DFT results

| Crystal | Case | Functional | Remark | Initial-state part of the V 2p3/2 shift (relative to V bonded to O and 3 Cl in gaseous VOCl3) [eV] |
|---|---|---|---|---|
| amorphous SiO2 bearing 4.1 OH groups per square nanometer | V atom (in ClOV; bonded to O and Cl, and to 2 O of the surface) of the adsorbed product of the step O-H* + O-VOCl2* → (O)2VOCl* + HCl (earlier: VOCl3 binds at O-H and loses Cl as HCl), coverage 0.69 per nm² | r2SCAN ΔSCF on r2SCAN+rVV10 geometries | not checked against measurements; one small patch, and a learned potential made the glass; the surface is metastable, as it has a lower form; the product may have lower forms; less sure for a transition metal in a compound | 0.26 |